Crystal, Space group, Case, Theory, Result
half-Heusler NiScSb, F-43m, "(100) slab, no spin", r2SCAN meta-GGA, surface energy γ 1.55 J m⁻²
orthorhombic NiBaO3, Pnma, temperature: 300, r2SCAN meta-GGA, r2SCAN BTE lattice thermal conductivity along c at 300 K 3.38 W m-1 K-1
CdZnTeI2, Imm2, -, "r2SCAN with the gap of HSE06, with independent particles", imaginary part of the film's refractive index at 193 nm 1.54; optical constant n of the film at a wavelength of 193 nm 2.32
PbPt6O8, Pm-3, -, r2SCAN meta-GGA, "r2SCAN electron-phonon resistivity at 300 K in the lowest-resistivity direction 15.72 μΩ-cm; resistivity anisotropy ρ_max/ρ_min (r2SCAN) 1.00; phonon contribution to the resistivity at 77 K (Ziman formula, r2SCAN meta-GGA) 2.74 μΩ-cm; temperature coefficient of the phonon-limited resistivity at 300 K in r2SCAN 0.367 % per K; electron mean free time in the Drude model at 300 K 22.5 fs; unscreened plasma frequency ω_p from the r²SCAN functional 3.72 eV"
rhombohedral Ta4Ca3N8, R-3m, -, r2SCAN meta-GGA, "energy width ΔE of the transparent range above the lowest plasmon resonance 0.82 eV; bandwidth of hyperbolic dispersion 0.09 eV; CIE 1976 a,b chroma 15; lightness L* 54; CIELAB a* -4; CIE 1976 colour parameter b* -14"
CsAu3Ga4, P4/mmm, -, r2SCAN+rVV10, bulk elastic modulus 28 GPa
tetragonal Pt2LaB2C, I4/mmm, -, r2SCAN meta-GGA, "r2SCAN electron-phonon resistivity at 300 K in the lowest-resistivity direction 30.35 μΩ-cm; resistivity anisotropy ρ_max/ρ_min (r2SCAN) 1.10; phonon contribution to the resistivity at 77 K (Ziman formula, r2SCAN meta-GGA) 4.13 μΩ-cm; temperature coefficient of the phonon-limited resistivity at 300 K in r2SCAN 0.408 % per K; τ_Drude (300 K, r2SCAN) 6.3 fs; unscreened plasma frequency ω_p from the r²SCAN functional 4.89 eV"
hexagonal Cu2K2SeS, P-6m2, -, r2SCAN+rVV10, average volume per atom 22.3 A^3/atom
tetragonal V3Hg2AgSr2O12, I41/acd, -, r2SCAN meta-GGA, bulk elastic modulus 91 GPa
rhombohedral AlLiP2S6, R3, -, "r2SCAN with the gap of HSE06, with independent particles", maximum principal long-wavelength index of refraction 2.55; Wemple–DiDomenico oscillator energy 6.7 eV
KSnBi, R3m, -, r2SCAN meta-GGA, calculated bandgap energy 0.12 eV
hexagonal Pd3Li2, P63/mmc, -, r2SCAN meta-GGA, E_form -0.33 eV/atom